When the interface between ScSi and ZnS(001) is calculated with r²SCAN with HSE06 band edges (remark: this method failed a lab check: a barrier's change between two contacts on one III–V crystal; this method failed a lab check: a barrier's change between two nitrides or other such compounds on Si or Ge), the electron barrier is 1.09 eV and the hole barrier is 2.27 eV.